DFT results

NaInTe2 (C2, No. 5)
functional: PBEsol
hole mass (harmonic mean over directions): 0.288 m_e
shear modulus (Hill average): 11.06 GPa
Young's modulus (Hill average): 28.90 GPa
Poisson's ratio (Hill average): 0.306
longitudinal speed of sound in a polycrystal: 2.795 km/s

CsNa2P (Pmmn, No. 59)
functional: r2SCAN
hole mass (harmonic mean over directions): 1.249 m_e

KLiNb2O6 (R3m, No. 160)
functional: r2SCAN
hole mass (harmonic mean over directions): 1.597 m_e

N4I3BrCl4 (P-1, No. 2)
functional: r2SCAN+D3(BJ)
remark: doubtful
hole mass (harmonic mean over directions): 1.250 m_e

Mg4NbBiN6 (Cm, No. 8)
functional: TASK
remark: doubtful
hole mass (harmonic mean over directions): 2.370 m_e

Zn2Cd3S2Te3 (Imm2, No. 44)
functional: r2SCAN
hole mass (harmonic mean over directions): 0.410 m_e
highest zone-centre vibration of the computed cell: 289.8 cm⁻¹
energy of mixing from Cd5S2Te3 and Zn5S2Te3 in the Imm2 structure: -2.838 meV/atom

Ba3Sc4O9 (R-3, No. 148)
functional: mBEEF
hole mass (harmonic mean over directions): 1.445 m_e

Al7N2P5 (R3m, No. 160)
functional: LDA
remark: doubtful: the gap is so narrow that the bands may be inverted
hole mass (harmonic mean over directions): 0.390 m_e

TiSnPtS6 (P3m1, No. 156)
functional: r2SCAN-L
hole mass (harmonic mean over directions): 1.516 m_e

ScIn2AlN4 (Cmmm)
functional: PBEsol
remark: doubtful
hole mass (harmonic mean over directions): 0.594 m_e

CuAlSSe (Cc)
functional: mTASK
hole mass (harmonic mean over directions): 0.804 m_e

Cs2SeF2Br2Cl2 (Fmmm)
functional: r2SCAN+D3(BJ)-ATM
hole mass (harmonic mean over directions): 2.399 m_e
highest zone-centre vibration of the computed cell: 447.6 cm⁻¹

Zn2SnSe4 (I-4, No. 82)
functional: r2SCAN+D3(BJ)-ATM
hole mass (harmonic mean over directions): 0.314 m_e

Na2GaAlO4 (I-4)
functional: PBEsol
remark: doubtful
hole mass (harmonic mean over directions): 2.881 m_e

Sr3BAsO3 (P63/mmc, No. 194)
functional: r2SCAN
remark: doubtful
hole mass (harmonic mean over directions): 1.132 m_e

MgHgZn2Se4 (P-4m2, No. 115)
functional: r2SCAN
hole mass (harmonic mean over directions): 0.305 m_e